According to dielectric-dependent r2SCAN hybrid on r2SCAN geometries, interstitial Na at the perfect screw dislocation in cubic germanium in Fd-3m (Burgers vector 1/2⟨110⟩, line along ⟨110⟩, core structure: glide set, reconstructed with a double period, one defect per 16.1 Å of line) (remark: the same calculation in r2SCAN missed its lab check in Si; the clean core has a lower form, which was corrected for; an electronic state is unsure) has a binding energy to the dislocation (positive if they attract, charge +1) of 1.10 eV.
According to r2SCAN, substitutional Fe on the Si site at the C core of the basal 90° Shockley partial dislocation in hexagonal silicon carbide in P6_3mc (4H polytype, Burgers vector 1/3⟨1-100⟩, line along ⟨11-20⟩, glide plane (0001), core structure: glide set, with the double-period reconstruction, one defect per 12.3 Å of line) (remark: this method missed its lab check in Si) has a binding energy to the dislocation (positive if they attract, Fermi level 0.48 eV above the valence band) of 1.28 eV and a binding energy to the dislocation (positive if they attract, Fermi level 2.4 eV above the valence band) of 0.77 eV.
According to PBEsol, Ta-site Cr impurity at the edge dislocation (b = 1/2⟨111⟩) in cubic tantalum metal in Im-3m (Burgers vector b = 1/2⟨111⟩, ξ = ⟨112⟩, glide on (110), linear defect density of 1 per 8.0 Å) (remark: the same calculation in r2SCAN missed its lab check) has a binding energy to the dislocation (positive if they attract) of 0.62 eV.
At the r2SCAN level, a vacancy on the Ga sublattice at the Ga core of the perfect 60° dislocation in cubic gallium(III) arsenide in F-43m (Burgers vector 1/2⟨110⟩, line along ⟨110⟩, glide plane (111), core structure: glide set, with a 5/7 ring and a single period, one defect per 16.0 Å of line) (remark: this method missed its lab check in Si; includes the potential of a charged line, which depends on the cell) shows a binding energy to the dislocation (positive if they attract, Fermi level 0.16 eV above the valence band) of 2.52 eV and a binding energy to the dislocation (positive if they attract, Fermi level 0.72 eV above the valence band) of 1.86 eV.
At the r2SCAN level, interstitial W at the 90° Shockley partial in Si in Fd-3m (Burgers vector 1/6⟨112⟩, line along ⟨110⟩, glide plane (111), core structure: glide set, with the single-period reconstruction, one defect per 15.4 Å of line) (remark: this method missed its lab check) shows a binding energy to the dislocation (positive if they attract, Fermi level 0.08 eV above the valence band) of 0.75 eV and a binding energy to the dislocation (positive if they attract, Fermi level 0.59 eV above the valence band) of 0.78 eV.